Simulation summary

Crystal  Space group  System  Theory  Remark  Result
orthorhombic Sc3Mg4Al(013) surface  #71  outermost layer a half-occupied layer of Al, subsurface Mg  DFT (r2SCAN)  -  outer atoms move out from slab middle (Al) -0.43 Å
Sn0.952Nb0.048Se2  P-3m1  random alloy  r2SCAN+rVV10  -  mean nearest neighbour distances (Sn–Se) 2.72 Å; mean nearest neighbour distances (Nb–Se) 2.64 Å
La3Si3Cl2  C2/m  (001) surface, ending in Si over Cl  r2SCAN+rVV10  -  surface energy 0.78 J/m2
trigonal SrCu2GeS4(0001) surface  #154  outermost layer a half-occupied layer of Sr, subsurface S  DFT (r2SCAN)  -  mean surface energy 0.57 J/m²; mean tensile surface stress averaged over directions 0.4 N/m
hexagonal Nd3MnAlS7(11-20) surface  #173  outermost layer Nd, subsurface NdS2  DFT (r2SCAN)  -  surface energy 0.81 J/m2
distorted infinite-layer CaFeO2(110) surface  -  outermost layer a half-occupied layer of Fe, subsurface O  r2SCAN+U  -  surface energy 1.02 J/m2
hexagonal Co3Ru  #187  isolated Nb solute atom  DFT (r2SCAN)  it replaces Co; with a chemical potential of 0.0 eV for the replaced atom  heat of solution from its element -0.28 eV
Ca2ZnAsN  P21/m  (100) surface, ending in CaN over Ca  DFT (r2SCAN)  -  outer atoms move out from slab middle (Ca) -0.07 Å; outer atoms move out from slab middle (N) -0.05 Å
CaIn2P2  P63/mmc  Ge on P's site, in the growth that favours it most  r2SCAN with HSE06 band edges  -  formation energy with Fermi level in mid gap -0.03 eV
trigonal Hf2N2S(0001) surface  #164  outermost layer a half-occupied layer of S, subsurface Hf, from the bulk band edges  DFT (r2SCAN)  -  ionization potential 6.37 eV
tetragonal RbNaS  #129  vanadium at the sodium position  r2SCAN+rVV10 with HSE06 band edges  further charges may be stable  zero phonon line (electron capture at charge +2) 1.78 eV; relaxation energy (electron capture at charge +2) 0.85 eV; mean phonon energy (electron capture at charge +2) 24 meV; lower bound on the Huang Rhys factor (electron capture at charge +2) 35.9; classical barrier to nonradiative capture (electron capture at charge +2) 0.25 eV; emission peak if radiative (electron capture at charge +2) 0.92 eV
HP3-SiS2  -  nitrogen at the sulfur position (NS)  r2SCAN with HSE06 band edges  -  zero phonon line (electron capture at charge 0) 3.14 eV; relaxation energy (electron capture at charge 0) 0.58 eV; mean phonon energy (electron capture at charge 0) 62 meV; lower bound on the Huang Rhys factor (electron capture at charge 0) 9.3; classical barrier to nonradiative capture (electron capture at charge 0) 2.82 eV; emission peak if radiative (electron capture at charge 0) 2.56 eV